Simulation summary

crystal & case & method & remark & ²⁷Al C_Q [MHz] & Voronoi atomic spin population ρ [electrons] \\
\hline
theta-Al2O3 & gallium-for-aluminum substitution paired with a hafnium-for-aluminum substitution, charge 0, spin 1/2, on the Al site with 4 O at a mean 1.77 Å and the Al site with 6 O at a mean 1.93 Å, about C1 symmetry, nucleus: Al with 6 O at 1.83 to 2.00 Å, 3.06 Å from the atom with the most spin & DD-PBE0 on HSE06 geometries & this charge is never the stable one & -4.06 & 0.008 \\
wurtzite AlN & magnesium-for-aluminum substitution paired with an interstitial hydrogen atom, charge +1, spin 1/2, about Cs symmetry, nucleus: Al with 4 N at 1.87 to 1.91 Å, 1.91 Å from the atom with the most spin, mean of 2 alike & PBEsol on HSE06 geometries & - & 4.32 & -0.001 \\